Simulation summary

r²SCAN predicts that Al9 Nb2 Ti1 in Fmmm (pressure: 5 GPa) has a unit-cell edge length a of 5.354 angstrom, a b of 8.476 angstrom, a cell length c of 16.05 angstrom, a crystal density of 4.344 g/cm^3, an average nearest-neighbour interatomic distance of 2.666 angstrom and a min. Ti–1NN distance of 2.651 angstrom.
r²SCAN gives In3GaP2Sb2 in C2 a unit-cell edge length a of 13.54 angstrom, a b of 6.133 angstrom, a cell length c of 6.120 angstrom, a crystal density of 5.244 g/cm^3, an average nearest-neighbour interatomic distance of 2.528 angstrom and an interaxial angle β in the conventional cell of 116.3 deg.
r²SCAN predicts that cubic dicalcium germanide has a unit-cell edge length a of 7.172 angstrom, a crystal density of 2.751 g/cm^3 and an average nearest-neighbour interatomic distance of 3.106 angstrom.
r²SCAN predicts that HfCu2 in P6/mmm has a unit-cell edge length a of 4.224 angstrom, a cell length c of 2.873 angstrom, a crystal density of 11.43 g/cm^3, an average nearest-neighbour interatomic distance of 2.570 angstrom, a min. Cu–1NN distance of 2.439 angstrom and a longest Cu bond length in the first coordination shell of 2.439 angstrom.